Simulation summary

formula & space group & system & theory & remark & result \\
\hline
Al2O3 on Si(001) & - & O vacancy (charge 0; 6.7 Å into the amorphous Al2O3 from the interface; nearest its centre are Al at 1.6 Å, Al at 1.6 Å and O at 2.4 Å) in a stack & PBEsol on HSE06 geometries & atoms' shifts narrowly missed their lab check; one small model of the interface; includes a wider rearrangement of the stack & defect-induced initial-state Al 2p core-level shift for one atom 3.1 Å from the defect center 0.57 eV; initial-state O 1s BE shift due to the defect for the atom with the lower of 2 distinct values 3.2 Å from its center -0.53 eV; defect-induced ΔEB(O 1s) (initial state, one atom 3.2 Å from the defect center, higher of 2 distinct values there) 0.13 eV; defect-induced initial-state Al 2p core-level shift for one atom 3.3 Å from the defect center 0.13 eV \\
4H-SiC(0001) with every top-layer Si capped by one H & - & reaction Si-H* + AlMe3 → Si-AlMe2* + CH4 (ligand exchange on a hydrogen-ended surface), slab area 0.98 nm² per cell & r2SCAN+rVV10 & on the hexagonally stacked one of this polytype's two terraces & ΔZPE‡ relative to the adsorbed pre-reaction complex 0.00 eV; ZPE contribution to the barrier height measured from the separated reactants 0.04 eV; zero-point vibrational energy (ZPVE) correction to the adsorption energy prior to reaction 0.04 eV; ZPE correction to the reaction energy from separated reactants to separated products 0.08 eV \\
amorphous SiO2 with 1.4 free OH per nm² & - & etch step (*O)SiF3 + HF(g) + H2O(g) → *OH + H2O(g) + SiF4(g) (HF breaking the last Si-O back bond, with H2O as the proton's relay; once the site has reacted with 2 HF), at the Si that starts bonded to F at 1.56, F at 1.57, F at 1.58 and O at 1.59 Å, whose 1.59 Å bond breaks, 1.45 nm² cell & transition-state theory on HSE06-D3(BJ)//r2SCAN+rVV10 & r2SCAN+rVV10 missed its lab check on barriers; one patch of a glass that a learned potential made; one site of one small amorphous model; the products lie above the transition state; the surface is metastable, as it has a lower form & decadic logarithm of the barrier-crossing rate constant in s⁻¹ from the adsorbed state at 25 °C 3.3; decadic logarithm of the barrier-crossing rate constant in s⁻¹ from the adsorbed state at 250 °C 6.6; decadic logarithm of the barrier-crossing rate constant in s⁻¹ from the adsorbed state at 600 °C 8.3 \\
non-crystalline In–Ga–Zn oxide with [In]:[Ga]:[Zn] = 5:1:6 & - & O atom (bonded to 1 In, 1 Ga and 2 Zn; 3.72 Å from the defect) at an O vacancy with one H 2.7 Å away (charge -1; as H on metal; the missing O was bonded to 2 In and 2 Zn; the metals nearest to the vacant site are In at 1.7 Å, Zn at 1.9 Å, In at 2.0 Å, Zn at 2.7 Å and Ga at 3.6 Å) & HSE06 on r2SCAN geometries & such values missed their lab check; a learned potential made the glass; it may ionize in a larger cell; metals trap two of the electrons, and in HSE06 such forms are almost never as stable as charge +1 & NQCC C_Q for ¹⁷O -3.30 MHz \\
reaction [CH3][N]1[SiH]2[N]([CH3])[C]12[CH3]* → cyclo[C(CH3)N(CH3)SiHN(CH3)]* on Ni/Si-terminated NiSi(010) (axes b < a < c) & - & - & harmonic transition-state theory on RPBE//rev-vdW-DF2 & a pose with a barely broken bond is lower; it probably has a faster way to split; an earlier saddle may be higher; further bonds break past the saddle & log10 of the forward rate constant in s⁻¹ at 200 °C 12.4; log10 of the forward rate constant in s⁻¹ at 300 °C 12.5; log10 of the forward rate constant in s⁻¹ at 400 °C 12.6 \\
initially clean (010) facet of α-phase MoO3 with HBr adsorbed to a surface density of 7.0 × 10¹⁴ molecules/cm² & - & 1.29 nm^2 surface supercell & r2SCAN+rVV10 & a rebuilt layer, which a real surface needn't reach; the slab may be too thin & total number of ruptured back bonds in the cell 9 \\
cleavage of the Al–N bond by HCl in water for the Al(OH)2(H2O)-NH2 cluster model of AlN & - & pathway with the new ligand coordinating to the metal first, 3 additional explicit waters, preformed etchant complex at 1 mol/L & r2SCAN-D4/SMD//B3LYP-D4 & this method missed its lab check; the metal has fewer neighbors than in many solids, so may react far more easily than its film; the metal may hold too few waters; ωB97M-V's barriers on metals are below measured ones & Gibbs free energy of activation ΔG‡ at 25 °C for the greatest climb from the reactants or any previously reached minimum 44.7 kJ mol⁻¹; decadic logarithm of the Eyring–Polanyi rate per bond in s⁻¹ at 25 °C with the pre-formed etchant complex at 1 mol dm⁻³ 5.0 \\
non-crystalline HfO2 bearing 6.7 OH nm⁻², then with F in place of OH at 3.3 nm⁻² & - & recoil ejection of HfF2 from the surface, 13.9 eV recoil along the outward surface normal applied to HfF2 as a unit, bridging ligands included, 4 Hf-O and 1 F-Hf surface bonds, Hf 1.91 Å beneath the topmost atom, 1.19 nm² supercell, T = 0 K, single MD trajectory, fragment taken as the kicked atoms with any ligands carried along, less any that detached & r2SCAN molecular dynamics & may be off, as the trajectory didn't conserve energy well; a learned potential made the glass & sum of the atomic-sphere magnetic moments of the departing fragment at 14.8 fs 0.00 μB; sum of the atomic-sphere magnetic moments of the departing fragment at 31.3 fs 0.00 μB; sum of the atomic-sphere magnetic moments of the departing fragment at 50.8 fs 0.00 μB; sum of the atomic-sphere magnetic moments of the departing fragment at 74.8 fs 0.00 μB; sum of the atomic-sphere magnetic moments of the departing fragment at 110.8 fs 0.00 μB; sum of the atomic-sphere magnetic moments of the departing fragment at 175.3 fs 0.00 μB \\
aqueous cleavage of the Ge-O bond of GeH(GeH3)2-OH (a cluster model of germanium) by OH⁻ & - & 3 additional explicit water molecules, 1 M etchant, associative mechanism & ωB97M-V/SMD//B3LYP-D4 & this method missed its lab check & Gibbs energy change ΔG for forming the prereaction complex from the separated reactants at 25 °C 16.0 kJ mol⁻¹; free energy of TS1 (Ge–O formation with H transfer) relative to the isolated reactants at 25 °C 36.5 kJ mol⁻¹; Gibbs free energy of the intermediate (adduct) relative to the separated reactants at 25 °C 32.8 kJ mol⁻¹; Gibbs energy of the Ge–O cleavage/H-transfer transition state TS2 at 25 °C relative to the reactants at infinite separation 36.5 kJ mol⁻¹; ΔGPC relative to isolated reactants (T = 25 °C) 17.5 kJ mol⁻¹ \\
non-crystalline In–Ga–Zn oxide with [In]:[Ga]:[Zn] = 3:2:1 & - & In atom (bonded to 6 O; 3.26 Å from the defect) at an O vacancy with two H 2.1 and 4.1 Å away (charge +2; as one H on metal and a hydroxyl; the missing O was bonded to 1 In and 2 Ga; the metals nearest to the vacant site are Ga at 2.4 Å, In at 2.5 Å, Ga at 2.6 Å, In at 3.2 Å and In at 3.3 Å) & r2SCAN meta-GGA & such values missed their lab check, which had only other elements; a learned potential made the glass & C_Q (e²qQ/h) of ¹¹⁵In 152 MHz; electric field gradient asymmetry parameter 0.88 \\
Sn diffusion along the Σ7 (21-30)[0001] symmetric tilt grain boundary in hcp Ru & - & - & DFT (PBEsol) & the same calculation in r2SCAN missed its lab check & Sn_Ru–V_Ru pair migration barrier along [0001] 2.63 eV; Sn_Ru–V_Ru pair migration barrier along [4-510] 3.72 eV; barrier to tin migration by an interstitial or interstitialcy mechanism along [0001] 2.12 eV; barrier to tin migration by an interstitial or interstitialcy mechanism along [4-510] 3.66 eV \\
borosilicate glass with four B to 15 Si (modelled as Si30B8O72) & - & reaction Si-O + HCl → Si-Cl + H-O of one molecule with one Si-O bond, at one 1.62 Å bond picked for a low transition state, with the attacked Si bonded to 4 O, and the leaving O to 2 Si at an angle of 127° to the bond & r2SCAN+rVV10 & the glass is a bond-switching model; rough, as the saddle's unstable mode wasn't resolved & ZPE correction to the TS energy (relative to the gas-phase molecule and the empty glass) 0.08 eV \\
clean (10-10) surface of β-Si3N4 & - & surface Si atom (bonded to 4 N; 0.6 Å below the adsorbate-free surface's top heavy atom; one of 3 alike) beside intact adsorbed HNMe2, adsorbate coverage of 0.76 per nm² & r2SCAN on r2SCAN+rVV10 geometries & a bond of the surface opens & ground-state partial charge on Si from Bader analysis 2.99 e; Bader charge of Si with the core hole (hole charge included) 2.78 e; max–min spread in initial-state Si 2p3/2 chemical shifts among like atoms 0.19 eV \\
carbon (C) & #227 & brittle cleavage on a (111) plane containing an interstitial lithium layer, Li areal density 4.56 nm⁻², i.e. 1 per 4 in-plane primitive cells, uncharged cell, interlayer spacing 1.54 Å at the cut & r2SCAN meta-GGA & - & energy per unit area to pull the two half-crystals rigidly apart by 2.2 Å 6.008 J/m²; energy per unit area to pull the two halves far apart without relaxation 6.267 J/m² \\
non-crystalline In–Ga–Zn oxide with [In]:[Ga]:[Zn] = 1:3:6 & - & O atom (bonded to 1 In, 1 Ga and 2 Zn at 1.83 to 2.36 Å), pristine structure from quench run 7 & r2SCAN meta-GGA & such values missed their lab check; a learned potential made the glass & NQCC C_Q for ¹⁷O -3.51 MHz; electric field gradient asymmetry parameter 0.55 \\
bond scission in Mo(PF3)5* to give Mo(PF3)4* and PF3* on a β-Mo2N(001) slab terminated by Mo and N atoms & - & - & r2SCAN+rVV10//rev-vdW-DF2 & this method puts whole depositions too far uphill & surface reaction energy ΔE, each adsorbate in its own cell -1.30 eV \\
self-supporting (101)-cut sheet of tetragonal anatase (I41/amd) TiO2 made up of 6 layers of cations & - & 2×1 cell, bare, doped with 1 N for O and 1 F for O per 39 Å² cell, dopants in the outermost cation layer & r2SCAN on r2SCAN+rVV10 geometries & the same calculation in r2SCAN+rVV10 missed its lab check & dopant segregation energy ΔE_seg from the middle of the film (negative when favoured) -0.384 eV per N \\
interstitial Ni atom in organosilicate glass (SiCOH) with one methyl per three Si atoms & - & in charge state +1, mean value across supercells & r2SCAN meta-GGA & the glass is a bond-switching model; a saddle is unconfirmed & Bader charge of Ni at the transition state of migration 0.76 e; transition-state total magnetic moment for migration 1 μB; nearest-neighbor distance of Ni at the transition state of migration 1.82 angstrom; elastic strain energy of the glass network at the migration transition state 0.65 eV \\
non-crystalline In–Ga–Zn oxide with [In]:[Ga]:[Zn] = 2:3:1 & - & In atom (bonded to 6 O; 2.92 Å from the defect) at interstitial H (charge +1; as a hydroxyl; nearest metals Ga at 2.3 Å, In at 2.6 Å, In at 2.7 Å, In at 2.9 Å and In at 2.9 Å) & LAK on r2SCAN geometries & such values missed their lab check, which had only other elements; a learned potential made the glass & C_Q (e²qQ/h) of ¹¹⁵In -205 MHz \\
zincblende indium(III) phosphide & #216 & diffusion of indium-site yttrium via indium vacancies, path: the lowest for long-range travel, charge -3 & r2SCAN meta-GGA & a rival form or path lies close; this method missed its lab check & migration volume ΔVm = ∂Em/∂P -1.3 Å^3; rate of change of the diffusion barrier with equibiaxial tensile strain in the (001) plane, lowest value over orientations -43 meV/%; biaxial strain sensitivity of the activation energy for migration, (001) plane, tension positive, signed maximum over orientations 85 meV/%; min. dE_m/dε over orientations (uniaxial stress ∥ [110], tensile ε > 0) -27 meV/%; (∂Em/∂ε)_max over orientations, uniaxial stress along [110], tension positive 77 meV/% \\
the reaction Ti(N(CH3)2)3(Cp)* → Ti(N(CH3)2)2(Cp)* + N(CH3)2* on Si-terminated C54-TiSi2(111) precovered with 8.8 Si per nm² & - & 1.82 nm² cell & rev-vdW-DF2 & the surface itself rearranges; the search may have missed a lower arrangement of the layer & titanium-nitrogen distance in the activated complex (bond being broken) 3.06 angstrom; rigid-slab imaginary frequency at the first-order saddle point, given as a positive number 31 cm-1; net charge on the adsorbate at the saddle point (Bader partitioning) -0.19 e; zero-point vibrational energy correction to the forward reaction barrier -0.03 eV \\
Ni/Mo(211) (single adatom) & - & - & transition-state theory on RPBE with r2SCAN+rVV10's prefactor & the same calculation in r2SCAN+rVV10 missed its lab check on barriers & hop frequency per pathway in the easiest direction at 25 °C 1.2e+06 s⁻¹; hop frequency per pathway in the easiest direction at 100 °C 2.3e+07 s⁻¹; hop frequency per pathway in the easiest direction at 250 °C 7e+08 s⁻¹; hop frequency per pathway in the easiest direction at 400 °C 4.6e+09 s⁻¹ \\
reaction TiO(CH3CH(CH3)O)* → Ti(CH3CH(CH3)O)* + O* on N/Ti-terminated TiN(100) & - & - & r2SCAN+rVV10//rev-vdW-DF2 & this method puts whole depositions too far uphill & surface reaction energy ΔE, each adsorbate in its own cell 2.33 eV \\
an adlayer of AlF on Rh(100) & - & 1.16 nm² cell & rev-vdW-DF2 & not checked against measurements & average binding energy per adsorbate at 12.0 per nm², with negative meaning bound -3.70 eV; average binding energy per adsorbate at 13.8 per nm², with negative meaning bound -3.58 eV \\
homogeneous gas-phase protolytic reaction between SiHCl3 and CH3SH producing SiHCl2SCH3 and HCl & - & - & transition-state theory with Eckart tunneling on PBE0-D3(BJ)//ωB97X-D3(BJ) & the same calculation in ωB97M-V missed its lab check on rates & log10 of the high-pressure-limit rate constant (cm³ molecule⁻¹ s⁻¹) at 100 °C -27.7; log10 of the high-pressure-limit rate constant (cm³ molecule⁻¹ s⁻¹) at 200 °C -24.9; log10 of the high-pressure-limit rate constant (cm³ molecule⁻¹ s⁻¹) at 300 °C -23.0; log10 of the high-pressure-limit rate constant (cm³ molecule⁻¹ s⁻¹) at 400 °C -21.6 \\
reaction Ir(EtCp)(chd)* → Ir(cyclo[C(CHCH3)CHCHCHCH])(chd)* + H* on Ir(111) precovered with 5.6 CO per nm² & - & 1.61 nm² cell, chd: 1,3-cyclohexadiene & harmonic transition-state theory on rev-vdW-DF2 & this method missed its lab check on clean surfaces' barriers; may be too fast, as any rise to the separated fragments isn't counted & log10 of the forward rate constant in s⁻¹ at 200 °C 5.4; log10 of the forward rate constant in s⁻¹ at 300 °C 6.7; log10 of the forward rate constant in s⁻¹ at 400 °C 7.6 \\
one Nb atom on suspended single-layer 1T-ZrS2 with a closest-spaced pair of V_S, one per face & - & - & HSE06+rVV10 on r2SCAN+rVV10 geometries & not checked against measurements; the empty opening is metastable & penetration barrier through the sheet from the landing site 1.58 eV \\
hydroxylated wz-ZnO(0001) (5.6 μ-OH nm⁻²) & - & surface O atom (bonded to H and Zn, and to Al of the adsorbate; donating an H bond to O; 0.5 Å above the adsorbate-free surface's top heavy atom) beside the adsorbed product of the step O-H* + AlMe2(OiPr) → O-AlMe(OiPr)* + CH4, adsorbate coverage of 0.92 per nm² & r2SCAN ΔSCF on r2SCAN+rVV10 geometries & its lab check passed, but had no case like this; the slab has an unscreened polarization field; the slab's own field lowers the top's lines by roughly 0.2 eV against the substrate's; the product may have lower forms & O 1s core ionization energy (relative to the vacuum level of the surface with no adsorbate, calibrated using one experimental peak) 534.43 eV; O 1s BE shift from the substrate signal 1.15 eV; O 1s initial-state shift vs. the substrate line -0.20 eV \\
BN & F-43m & C on B's site next to Si on B's site, charge +1, spin 1/2, about Cs symmetry, nucleus: Si with 4 N at 1.63 to 1.69 Å, part of the defect, 2.84 Å from the atom with the most spin & r2SCAN on HSE06 geometries & this charge is never the stable one; the isotropic part lacks core polarization & isotropic part of the ²⁹Si hyperfine tensor 6.37 MHz; ²⁹Si dipolar hyperfine coupling T (A∥ = a_iso + 2T) 0.61 MHz \\
Cl elimination from adsorbed SiH2Cl2 to adsorbed SiH2Cl on Si-terminated IrSi(011) (lattice axes b < a < c) carrying 7.6 preadsorbed Si/nm² & - & cell cross-section 1.57 nm^2 & harmonic transition-state theory on r2SCAN+rVV10//rev-vdW-DF2 & the same calculation in rev-vdW-DF2 missed its lab check on clean surfaces' barriers; the surface itself rearranges & log10 of the reverse rate constant in s⁻¹ at 300 °C, per site at unit coverages -2.0 \\
one He atom on free-standing monolayer 1H-MoS2 with a vacancy of one Mo and all its six S neighbours & - & - & r2SCAN+rVV10 & the empty opening is metastable & ΔZPE at the permeation transition state relative to the gas phase 0.028 eV \\
the reaction AlI3* → AlI2* + I* on Al-terminated γ-TiAl(110) precovered with 3.7 CH3CH(CH3)O per nm² & - & 1.37 nm² cell & rev-vdW-DF2 & the saddle has no imaginary mode on a rigid slab; the layer rearranges into a higher form than its reference, and a lower one may exist; the search may have missed a lower arrangement of the layer; the barrier may be too low, as DFT didn't follow the whole path; an earlier saddle may be higher & aluminum-iodine distance in the activated complex (bond being broken) 4.23 angstrom; net charge on the adsorbate at the saddle point (Bader partitioning) -1.68 e; zero-point vibrational energy correction to the forward reaction barrier -0.01 eV \\